First-principles data

transition-state theory on r2SCAN+rVV10 gives the reaction Ru(PhEt)(Et-chd) → Ru(PhEt)* + Et-chd (Ru(PhEt)(Et-chd) = (1-ethyl-1,4-cyclohexadiene)(ethylbenzene)ruthenium) on wurtzite CoO(0001) with 5.7 bridging OH per nm² (a model of cobalt's native oxide) (1.40 nm² cell, gas at 10 Pa) (remark: this method missed its lab check on sticking probabilities; a lower path may exist; crowded by its periodic images) a log₁₀ of the net reaction rate per surface site (s⁻¹) at 150 °C, side reactions ignored of -4.9, a log₁₀ of the net reaction rate per surface site (s⁻¹) at 250 °C, side reactions ignored of -4.1, a log₁₀ of the net reaction rate per surface site (s⁻¹) at 350 °C, side reactions ignored of -3.6 and a log₁₀ of the net reaction rate per surface site (s⁻¹) at 450 °C, side reactions ignored of -3.2.
transition-state theory on r2SCAN+rVV10 (no better than guessing on published processes) gives the initial uptake of tetrakis(ethylmethylamido)hafnium with no inhibitor on bare NiSi(010), in the setting Pnma, whose b is the shortest axis versus amorphous SiO2 with 4.1 OH per nm² (partial pressure of the precursor: 10 Pa) (remark: this method missed its lab check on sticking probabilities; first steps on ideal surfaces, not a film's selectivity; one patch of a glass that a learned potential made; the slab has a lower form; this approach missed its lab check on selectivity; uptake on NiSi(010) may be too high; uptake on SiO2 may be too high) a log10(rate on NiSi(010) / rate on SiO₂) at 150 °C of 0.0, a log10(rate on NiSi(010) / rate on SiO₂) at 250 °C of 0.0 and a log10(rate on NiSi(010) / rate on SiO₂) at 350 °C of 0.0.
transition-state theory on rev-vdW-DF2//r2SCAN+rVV10 gives tetrakis(dimethylamido)hafnium adsorbed on a full inhibitor layer of (3-aminopropyl)triethoxysilane (bound by APTES + H* → SiC7H18NO2* + C2H6O; 1.7 per nm²) on amorphous HfO₂ with 6.7×10¹⁴ OH/cm² (supercell area 1.19 nm², p_gas = 10 Pa) (remark: not checked against measurements; one patch of a glass that a learned potential made; with estimated vibrations) a lg θ_eq for molecular adsorption at 250 °C, with no reactions considered of -8.5.
HSE06-D3(BJ)//r2SCAN+rVV10 gives H2 adsorbed on a full inhibitor layer of dichlorodimethylsilane (bound by SiMe2Cl2 + H* → SiC2H6Cl* + HCl; 2.8 per nm²) on amorphous SiO₂ with 4.1×10¹⁴ OH/cm² (slab cell with a surface area of 1.45 nm²) (remark: r2SCAN+rVV10 missed its lab check on layers' densities and losses; one patch of a glass that a learned potential made; the slab has a lower form) an adsorption energy for molecular (undissociated) adsorption, negative if favorable of -0.09 eV.
transition-state theory on optB88-vdW//r2SCAN+rVV10 (no better than guessing on published processes) predicts that the initial uptake of (cyclopentadienyl)trimethoxohafnium with no inhibitor on bare Cu(111) as against amorphous Ta₂O₅ with 4.7 × 10¹⁴ OH/cm² (partial pressure of the precursor: 10 Pa) (remark: r2SCAN+rVV10 missed its lab check on sticking probabilities; first steps on ideal surfaces, not a film's selectivity; one patch of a glass that a learned potential made; the limits are for a further step that takes 1 s or no time; the slab has a lower form; this approach missed its lab check on selectivity) has a lower limit of log10 r_uptake(Cu(111)) − log10 r_uptake(Ta₂O₅) at 150 °C of -5.4 and a lower limit of log10 r_uptake(Cu(111)) − log10 r_uptake(Ta₂O₅) at 350 °C of -7.3.
ωB97M-V//r2SCAN+rVV10 gives the reaction O-H* + HfCl4 → O-HfCl3* + HCl on GaN(0001) fully covered by OH and H₂O in a 3:1 ratio, one per top Ga site (slab cell with a surface area of 1.05 nm²) (remark: not checked against measurements; other bonds change too; the polar slab has an unscreened field; the slab has a lower form) a ΔE_rxn (separated reactants → adsorbed products) of -2.13 eV, a reaction energy including product desorption, relative to the separated reactants of -1.86 eV and a byproduct desorption energy, E_des of 0.26 eV.
transition-state theory on r2SCAN+rVV10 gives the reaction [C4H8O]H* + MoCl5 → [C4H8O]MoCl4* + HCl at a full inhibitor layer of butanal (bound by butanal + H* → C4H9O*; 3.0 per nm²), less one molecule per cell, on monoclinic ZrO₂(-111), hydroxylated (4.5 bridging OH per nm²) (supercell area 1.33 nm², p_gas = 10 Pa) (remark: not checked against measurements; other bonds change too; with estimated vibrations) a log10(A / s⁻¹) for the reaction from the adsorbed state at 400 °C of 13.2 and a log10 of the first-order rate constant for reaction of the adsorbed species, in s⁻¹, at 400 °C of 9.3.
rev-vdW-DF2//r2SCAN+rVV10 predicts that an inhibitor layer of butanethiol (bound by BuSH → C4H9S* + H*, opening a bond of the surface) on Si₀.₅Ge₀.₅(100) terminated with OH on the Si atom and H on the Ge atom of every dimer, on alternate sides of the row (slab cell with a surface area of 1.22 nm²) (remark: r2SCAN+rVV10 missed its lab check on layers' densities and losses; one more molecule would fit; this layer may not form) has a saturation coverage, until sites run out or further molecules gain over 0.5 eV less than the first of 1.6 molecules per nm².
transition-state theory on rev-vdW-DF2//r2SCAN+rVV10 gives the reaction HfCl4 → HfCl3* + Cl* at a full inhibitor layer of aniline (bound by aniline → C6H6N* + ½ H2; 3.7 per nm²) on bare Cu(110) surface (supercell area 1.08 nm², p_gas = 10 Pa) (remark: not checked against measurements; from a constrained structure, not a true saddle; the inhibitors move aside, over an unknown barrier; with estimated vibrations) an Arrhenius activation energy E_a with the adsorbed state as initial state, T = 250 °C of 0.94 eV, a log10 of the first-order rate constant for reaction of the adsorbed species, in s⁻¹, at 250 °C of 4.0, a log10 of the reverse rate constant in s⁻¹ at 250 °C of 4.6 and a log10 of the gross forward rate per site in s⁻¹ at 250 °C, not corrected for the reverse reaction of -5.2.
RPBE//r2SCAN+rVV10 predicts that the reaction Hf(NEtMe)4 → C12H31HfN4* + H* (by C-H scission, on the surface's metal atoms; Hf(NEtMe)4 = tetrakis(ethylmethylamido)hafnium) on 0.50 ML O/Mo(110) in the (2×1) phase (3-fold hollow sites) (slab cell with a surface area of 1.12 nm²) (remark: r2SCAN+rVV10 missed its lab check on barriers; crowded by its periodic images; other bonds change too) has a barrier height measured from the adsorbed state of 0.23 eV and an apparent barrier (transition state vs. separated reactants) of 1.76 eV.
rev-vdW-DF2//r2SCAN+rVV10 gives the reaction [C4H9S]* + MoO2Cl2 → Cl* + [C4H9S]MoO2Cl at a full inhibitor layer of butanethiol (bound by BuSH + NH2* → C4H9S* + NH3; 3.4 per nm²) on NH₂- and H-passivated Si(100)-(2×1) with one of each on every dimer and the NH₂ groups lined up on a single side of the row (slab cell with a surface area of 1.18 nm²) (remark: not checked against measurements; an unconfirmed saddle) an apparent barrier (transition state vs. separated reactants) of 0.82 eV and a barrier height measured from the adsorbed state of 1.16 eV.
rev-vdW-DF2//r2SCAN+rVV10 gives the reaction [C7H5O2]* + Hf(NMe2)4 → NMe2* + [C7H5O2]Hf(NMe2)3 (Hf(NMe2)4 = tetrakis(dimethylamido)hafnium) at a full inhibitor layer of benzoic acid (bound by PhCOOH + NH2* → C7H5O2* + NH3; 4.3 per nm²), less one molecule per cell, on amorphous Si3N4 with 4.3 NH2 and 4.3 NH per nm² (1.16 nm² cell) (remark: not checked against measurements; from a constrained structure, not a true saddle; its edge-sharing tetrahedra may be unusually reactive; one patch of a glass that a learned potential made; the slab has a lower form) an apparent barrier (transition state vs. separated reactants) of 3.92 eV and a barrier height measured from the adsorbed state of 4.58 eV.
transition-state theory on r2SCAN+rVV10 predicts that H2O adsorbed on a full inhibitor layer of butyltrihydroxysilane (bound by Si(nBu)(OH)3 → SiC4H11O3* + ½ H2; 5.4 per nm²) on bare W(110) (1.48 nm² cell, gas at 10 Pa) (remark: this method missed its lab check on layers' densities and losses; includes a rearrangement of the surface) has a lg θ_eq for molecular adsorption at 250 °C, with no reactions considered of -7.4.
transition-state theory on r2SCAN+rVV10 gives the reaction [C2H5S2]* + Ru(tmm)(CO)3 → [C2H5S2]Ru(tmm)(CO)2* + CO (Ru(tmm)(CO)3 = tricarbonyl(trimethylenemethane)ruthenium) at a full inhibitor layer of 1,2-ethanedithiol (bound by ethanedithiol → C2H5S2* + ½ H2; 3.4 per nm²) on bare TiN(100) (1.78 nm² cell, gas at 10 Pa) (remark: not checked against measurements; an unconfirmed saddle; its electronic state is in doubt; the reference layer relaxed to a lower form; with estimated vibrations) an Arrhenius activation energy E_a with the adsorbed state as initial state, T = 250 °C of 1.61 eV, a log10(A / s⁻¹) for the reaction from the adsorbed state at 250 °C of 11.3, a log10 of the first-order rate constant for reaction of the adsorbed species, in s⁻¹, at 250 °C of -4.2, a log10 of the reverse rate constant in s⁻¹ at 250 °C of 6.1 and a log10 of the reactive sticking coefficient at 250 °C of -17.9.
optB88-vdW//r2SCAN+rVV10 gives the reaction [C4H9S]* + Ru(tmm)(CO)3 → [C4H9S]Ru(tmm)(CO)2* + CO (Ru(tmm)(CO)3 = tricarbonyl(trimethylenemethane)ruthenium) at a full inhibitor layer of butanethiol (bound by BuSH + OH* → C4H9S* + H2O; 4.1 per nm²), less one molecule per cell, on amorphous MoO₃, OH coverage 4.1 nm⁻² (native MoOx model) (slab cell with a surface area of 1.46 nm²) (remark: not checked against measurements; from a constrained structure, not a true saddle; one patch of a glass that a learned potential made) an apparent barrier (transition state vs. separated reactants) of 0.89 eV and a barrier height measured from the adsorbed state of 1.95 eV.
transition-state theory on rev-vdW-DF2//r2SCAN+rVV10 predicts that the reaction [C4H9S]* + Ru(EtCp)2 → EtCp* + [C4H9S]Ru(EtCp) (Ru(EtCp)2 = bis(ethylcyclopentadienyl)ruthenium) at a full inhibitor layer of butanethiol (bound by BuSH → C4H9S* + H*; 2.5 per nm²) on bare TiC(100) (1.21 nm² cell, gas at 10 Pa) (remark: not checked against measurements; from a constrained structure, not a true saddle; with estimated vibrations) has an Arrhenius activation energy E_a with the adsorbed state as initial state, T = 250 °C of 3.31 eV, a log10 of the first-order rate constant for reaction of the adsorbed species, in s⁻¹, at 250 °C of -18.8 and a log10 of the reactive sticking coefficient at 250 °C of -29.2.
RPBE//r2SCAN+rVV10 predicts that the reaction Ru(dmbd)(CO)3 → C9H9O3Ru* + H* (by C-H scission; Ru(dmbd)(CO)3 = tricarbonyl(2,3-dimethylbutadiene)ruthenium) on clean (110) surface of NiAl (slab cell with a surface area of 0.92 nm²) (remark: r2SCAN+rVV10 missed its lab check on barriers; other bonds change too; the adsorbed molecule has a nearly broken bond) has a barrier height measured from the adsorbed state of 1.21 eV.
transition-state theory on rev-vdW-DF2//r2SCAN+rVV10 gives MoO2Cl2 adsorbed on a full inhibitor layer of aniline (bound by aniline → C6H6N* + ½ H2; 4.0 per nm²), less one molecule per cell, on Ru(0001), with a quarter layer of O in hcp hollows (2×2) (1.76 nm² cell, gas at 10 Pa) (remark: not checked against measurements; with estimated vibrations) a lg θ_eq for molecular adsorption at 400 °C, with no reactions considered of -1.9.
HSE06-D3(BJ)//r2SCAN+rVV10 gives the reaction Mo(PhEt)2 → C16H19Mo* + H* (by C-H scission; Mo(PhEt)2 = bis(ethylbenzene)molybdenum) on amorphous WO3 with 4.1 OH per nm² (a model of tungsten's native oxide) (1.46 nm² cell) (remark: r2SCAN+rVV10 missed its lab check on barriers; a lower path may exist; its electronic state is in doubt; one patch of a glass that a learned potential made) an apparent barrier (transition state vs. separated reactants) of 2.29 eV.
transition-state theory on r2SCAN+rVV10 predicts that the reaction Ru(dmbd)(CO)3 → C9H9O3Ru* + H* (by C-H scission, with the H going to the surface's N; Ru(dmbd)(CO)3 = tricarbonyl(2,3-dimethylbutadiene)ruthenium) on clean c-TaN(100), distorted (supercell area 1.54 nm², p_gas = 10 Pa) (remark: this method missed its lab check on sticking probabilities; a structure isn't fully relaxed; includes a rearrangement of the surface; its electronic state is in doubt; the adsorbed molecule has a nearly broken bond; the ideal slab's distortion is peculiar to this cell; the product can fall back, so it assumes a further step that takes 1 s; with estimated vibrations) has a log₁₀ of the net reaction rate per surface site (s⁻¹) at 150 °C, side reactions ignored of -12.2, a log₁₀ of the net reaction rate per surface site (s⁻¹) at 250 °C, side reactions ignored of -9.7, a log₁₀ of the net reaction rate per surface site (s⁻¹) at 350 °C, side reactions ignored of -8.1 and a log₁₀ of the net reaction rate per surface site (s⁻¹) at 450 °C, side reactions ignored of -6.9.
transition-state theory on rev-vdW-DF2//r2SCAN+rVV10 gives the reaction [C2H6N]* + Ru(tmm)(CO)3 → [C2H6N]Ru(tmm)(CO)2* + CO (Ru(tmm)(CO)3 = tricarbonyl(trimethylenemethane)ruthenium) at a full inhibitor layer of bis(dimethylamino)dimethylsilane (bound by SiMe2(NMe2)2 → SiC4H12N* + C2H6N*; 1.3 per nm²) on clean (001) surface of C54-TiSi₂ (supercell area 1.57 nm², p_gas = 10 Pa) (remark: not checked against measurements; a higher saddle may lie on the way; from a constrained structure, not a true saddle; the constraint may raise the top; the slab has a lower form; the true top may be higher; with estimated vibrations) an Arrhenius activation energy E_a with the adsorbed state as initial state, T = 250 °C of 3.97 eV and a log10 of the first-order rate constant for reaction of the adsorbed species, in s⁻¹, at 250 °C of -25.1.
HSE06-D3(BJ)//r2SCAN+rVV10 gives the reaction [C2H3O2]* + MoO2(acac)2 → acac* + [C2H3O2]MoO2(acac)* (MoO2(acac)2 = bis(acetylacetonato)dioxomolybdenum) at a full inhibitor layer of acetic acid (bound by AcOH + OH* → C2H3O2* + H2O; 5.4 per nm²) on amorphous Al2O3 with 7.2 OH per nm² (1.11 nm² cell) (remark: not checked against measurements; a higher saddle may lie on the way; crowded by its periodic images; from a constrained structure, not a true saddle; one patch of a glass that a learned potential made; the reference layer relaxed to a lower form; the slab has a lower form) a barrier height measured from the adsorbed state of 3.34 eV.
transition-state theory on optB88-vdW//r2SCAN+rVV10 predicts that the reaction MoCl5 → MoCl4* + Cl* at a full inhibitor layer of (dimethylamino)trimethylsilane (bound by SiMe3(NMe2) → SiC5H14N* + ½ H2; 0.9 per nm²) on bare NiSi(010), in the setting Pnma, whose b is the shortest axis (1.13 nm² cell, gas at 10 Pa) (remark: not checked against measurements; an unconfirmed saddle; the product can fall back, so it assumes a further step that takes 1 s; the slab has a lower form; with estimated vibrations) has a log₁₀ of the net reaction rate per surface site (s⁻¹) at 250 °C, side reactions ignored of 0.5, a log₁₀ of the net reaction rate per surface site (s⁻¹) at 400 °C, side reactions ignored of 0.4 and a log₁₀ of the net reaction rate per surface site (s⁻¹) at 550 °C, side reactions ignored of 0.3.
ωB97M-V//r2SCAN+rVV10 predicts that the reaction Ru(tmm)(CO)3 → Ru(tmm)(CO)2* + CO (Ru(tmm)(CO)3 = tricarbonyl(trimethylenemethane)ruthenium) on Ge(100)-(2×1), with one H on each dimer atom (1.28 nm² cell) (remark: r2SCAN+rVV10 missed its lab check on barriers) has a barrier height measured from the adsorbed state of 1.59 eV and an apparent barrier (transition state vs. separated reactants) of 1.07 eV.